Calculated properties

r2SCAN+rVV10 gives Ta2TiSi2C5 in P3m1 (at 20 GPa) a density of states N(E) averaged over approximately EF ± 0.2 eV of 0.335 states/eV per atom.
PBEsol predicts that GaAl5Mn2 in Pbam (remark: not the ground state) has a min. optical phonon freq. at Γ (imag. as negative) of 73.18 cm⁻¹.
r2SCAN+SOC predicts that Zr2InC MAX phase in P63/mmc has a density of states N(E) averaged over approximately EF ± 0.2 eV of 0.264 states/eV per atom.
HSE06 predicts that IrNiCu2 in C2/m (-1% biaxial strain in the (100) plane) has a volume of 12.0 Å^3/atom.